{"formula": "triclinic W2HgZn3O8", "sg": "P1", "case": "+2.4% uniaxial strain parallel to [001]", "xc": "r²SCAN", "volume [Å3/atom]": 14.1}